DFT results

With hybrid DFT (HSE06), we obtain for a Si dangling bond (backed by three Si, a model of the Pb1 centre) near the interface of SiO2 on Si(001) under 1.5% biaxial tension (1.1 Å into the Si from interface 1) (remark: one site in one model; this method failed its lab check) a +1/0 trap level above the silicon valence band edge of 0.04 eV, an Ec − E(+1/0), Si of 0.84 eV, a (+1/0) charge transition level above the a-SiO2 VBM of 3.55 eV and an E_CBM(a-SiO2) − ε(+1/0) of 3.92 eV. With DFT (r2SCAN), we obtain for a Si dangling bond (backed by two Si and one O) with P in place of the Si near the interface of La-doped HfO2/SiO2 on Si(001) (0.4 Å into the Si from interface 4, the lower (001) face of Si against SiO2) (remark: one site in one model; one charge is only metastable; the same calculation in HSE06 missed its lab check) a 0/-2 trap level above the silicon valence band edge of 1.56 eV.